Computed values

DFT-PBEsol run on hexagonal Bi1 In2 Ni3 (P6/mmm, #191) finished: formation energy = -0.10 eV per atom